Calculated properties

Within ωB97X-D3(BJ), the formation of Ru(C2H5)(dmbd)I(CO)2 by gas-phase oxidative addition of CH3CH2I to Ru(dmbd)(CO)2 (dmbd: 2,3-dimethylbutadiene) is found to have a ΔZPE of reaction of 5.7 kJ/mol.